DFT results

formula  space group  system  method  result
copper(II) oxide  C2/c  transition: Néel  HSE06 fit to orders  mean-field Néel temperature by the fit to orders in HSE06 256 K; Curie-Weiss temperature by the fit to orders in HSE06 -124 K
TlCuF6  Fm-3m  transition: Néel  HSE06 fit to orders  mean-field Néel temperature by the fit to orders in HSE06 87 K; Curie-Weiss temperature by the fit to orders in HSE06 -235 K; magnon bandwidth by the fit to orders in HSE06 43 meV; magnon speed by the fit to orders in HSE06 26.1 km/s